compound; space group; system; functional; result
As2Se2S; R-3m; -; HSE06+D3; ΔE_f -0.10 eV per atom
As2 Nb1 Se2; R-3m, #166; -; rev-vdW-DF2; calculated band gap 0.00 eV
chalcopyrite CdGeAs2; -; (116) surface plane; r2SCAN; specific surface energy 0.62 J/m²
Bi1 Cs2 Sb1; P2_1/c, #14; -; r2SCAN; "shear modulus of elasticity 4 GPa; elastic modulus 11 GPa"
Au2 Cu1 Ta1 Te4; P-42m, #111; -; r2SCAN; E_compound − E_competing phases -4 meV atom⁻¹
Heusler LuNi2Sn; Fm-3m, #225; -; isotropic Eliashberg theory in r2SCAN; superconducting transition temperature from isotropic Eliashberg theory 1.5 K
B2 Ni1 O6 Zn1; R-3, #148; -; r2SCAN; "volumetric mass density 4.71 g/cc; E_compound − E_competing phases 75 meV atom⁻¹; cohesive energy 5.40 eV per atom"
Li2ZrS3; C2/m; -; r2SCAN; ΔE_f -1.73 eV per atom
Cl6 K1 V1; C2/c, #15; (10-1) surface plane; r2SCAN+rVV10; ionization potential 7.57 eV
B2 C1 Ni2 Sm1; I4/mmm, #139; -; r2SCAN; "Fermi-surface variation of the superconducting energy gap Δ calculated with r2SCAN 147 %; r2SCAN superconducting coherence length in the clean limit 638 nm; London magnetic penetration depth of the defect-free crystal from r2SCAN 50 nm; λ⟨ω²⟩ (r2SCAN) 671 meV²; ω_log (r2SCAN) 25.2 meV"
O6 Ta3 Ti1; R-3, #148; temperature: 300, grain: 50; Boltzmann equation in PET-MAD, on a structure that the potential relaxed and DFT didn't; average lattice thermal conductivity at 300 K for a grain size of 50 nm (BTE, machine-learning potential) 2.65 W/m·K
Mo2 S4 Se2 Si1; P-3m1, #164; -; optB86b-vdW; "volumetric mass density 4.96 g/cc; E_compound − E_competing phases 26 meV atom⁻¹"